Computed values

Compound  Space group  Case  Method  Remark  Result  experimental value
SrTiO3 (strontium titanium oxide)  Amm2  -  WC  doubtful: it includes the strain energy of another functional's geometry  ΔE relative to P4mm -0.02 meV per atom  -
T1-phase NaNbO3  Cmcm  -  r2SCAN  -  length of lattice vector a 7.714 angstrom; b lattice parameter 7.802 angstrom; c-axis lattice parameter 7.815 angstrom; mass density 4.629 g/cm3; ⟨dNN⟩ 2.074 angstrom; shortest interatomic distance involving Nb 1.981 angstrom  NaNbO3 (orthorhombic, Pbcm): density 4.55 g/cm³
Br1 Cl3 Ni2  C2/m  (001) in-plane biaxial strain of +2%  rev-vdW-DF2  doubtful  electron effective mass m* 1.20 mₑ  -
cubic BaTiO3  Pm-3m  uniaxial strain ∥ [110]: -2.4%  r2SCAN  -  strain energy per atom 7.199 meV per atom; uniaxial stress (tension positive) -7.638 GPa  -
Li2O3 (lithium oxide)  Pn-3m  in the Ag2O3 lattice  r2SCAN  -  ⟨dNN⟩ 2.175 angstrom; average nearest-neighbor distance at the 6-coordinate Li site 2.175 angstrom  -
Mo1 Se3 Te1 W1  P3m1  uniaxial strain ∥ [1-100]: -2.25%  HSE06@PBE  -  calculated band gap 1.09 eV  -
Cu-Ni-Sn compound Cu2NiSn  F-43m  -  PBE  -  lowest optical phonon frequency at Γ (imaginary shown as negative) 134.8 cm^-1  -
Al4P3As  Pm  -  PET-OMAD-S+D3(BJ) (machine-learned potential)  -  cell volume per atom 20.5 Å³/atom  -
Ce3In  Pm-3m  -  WC  -  density of states within about 0.2 eV of the Fermi energy 3.259 states/eV per atom; Fermi-surface average of vF 1.251 10⁵ m/s; spin polarisation in the vicinity of the Fermi level 32.24 %; maximum atom-resolved spin moment 0.547 μB  -
InGaAlSb3 (indium gallium aluminum antimonide)  P3m1  -  PBE  -  bulk modulus 42 GPa  -
8H-SiC  P63mc  +1.6% biaxial strain in the (0001) plane, other dimensions held  PBE  -  electron effective mass m* 0.39 mₑ  unstrained SiC (α, P63mc): electron mass 0.6 m_e (averaged effective mass)
ScCu2GaO4 (scandium copper gallium oxide)  P-3m1  (0001) in-plane biaxial strain of +3%  GW (G₀W₀@PBE)  -  calculated band gap 1.74 eV  -
heazlewoodite (Ni3S2)  -  (0001) in-plane biaxial strain of -3%  PBE  -  ε⊥ (normal to the (0001) plane) 2.495 %  -
In-Sn compound InSn5  F222  +2% biaxial strain parallel to (001), zero out-of-plane strain  PBE  -  density of states within about 0.2 eV of the Fermi energy 0.534 states/eV per atom; strain energy per atom 6.821 meV per atom; average in-plane stress (σxx + σyy)/2 (tensile > 0) 1.821 GPa  -
NaInBr4 (sodium indium bromide)  P3m1  uniaxial strain ∥ [11-20]: -1.5%  HSE06  -  calculated band gap 0.45 eV  -
CdCl2  P-4m2  -  PBE+D3(BJ)  doubtful  birefringence (ne − no) -0.065  -
In2CO  P3m1  -  SevenNet-l3i5 (machine-learned potential)  -  cell volume per atom 16.8 Å³/atom  -
F1 Mg2 Sc1 Se3  P-6m2  (0001) in-plane biaxial strain of -1.5%  PBEsol  -  ε⊥ (normal to the (0001) plane) 0.905 %  -
Al4GaP4Sb  Cm  -1.5% biaxial strain in the (001) plane  HSE06@PBE  -  calculated minimum direct band gap 1.280 eV  -
C1 Ge1 Si2  Cm  (001) in-plane biaxial strain of -1%  PBEsol  -  longest Ge–neighbour distance in the first coordination sphere 2.458 angstrom; ε⊥ (normal to the (001) plane) 0.709 %  -
Zr3TiO8  Pm-3m  -  LDA  -  calculated band gap 1.63 eV  -
C1 Ge1 Mg1 S1  Pmm2  -  PBEsol  -  calculated band gap 0.39 eV  -
ZrSn3S8 (zirconium tin sulfide)  R-3m  -  PBE  -  formation energy per atom -0.62 eV atom⁻¹  -
YPt2InP (yttrium platinum indium phosphide)  P4/nmm  -  PBEsol  -  formation energy per atom -0.78 eV atom⁻¹  -